Formula & Space group & Method & Formation energy [eV per atom] \\
\hline
Al2Ga2N3P & P3m1 & SevenNet-l3i5 (machine-learned potential) & -0.73 \\
Ni4RhNb & F-43m & DFT-r2SCAN & -0.25 \\